Calculated properties

* Mn<sub>3</sub>Co<sub>4</sub>Pd (No. 38): DFT (r2SCAN) shear modulus 92 GPa, elastic modulus 232 GPa
* MnFe<sub>4</sub>SiB<sub>2</sub> (No. 140), j: 0.6, double counting: fixed, bands: r2scan, kelvin: 600: r2SCAN+DMFT at 600 K with J = 0.6 eV and a fixed double counting magnetic-ion share of the DMFT DOS at the gap edge where that share is smaller (0 if gapless or if a wide band sets the gap) 0.00 %
* Ba<sub>12</sub>Lu<sub>5</sub>Bi<sub>9</sub>O<sub>42</sub> (No. 12): r2SCANh computed min. direct gap 1.05 eV, crystal density 7.97 g/cm^3, energy relative to competing phases 38 meV/atom
* Li<sub>2</sub>CaB<sub>6</sub>Te<sub>2</sub> (No. 8): r2SCAN+rVV10 computed energy band gap 0.35 eV
* Li2Mg2Ni2IrO8 (Cmm2): r2SCAN+U crystal density 5.73 g/cm^3, energy relative to competing phases 78 meV/atom
* Nb2Mn (I4/mmm): DFT (r2SCAN) V/N 15.6 A^3/atom
* ScHfSi (No. 38): DFT (r2SCAN) (remark: the magnetic order is undecided) total magnetic moment per atom 0.10 μB/atom
* CuO (No. 15): r2SCAN+U+rVV10 (remark: not an altermagnet) current spin polarization along the optimal direction 0.00 %, largest altermagnetic band splitting 0.00 eV, mean altermagnetic band splitting 0.000 eV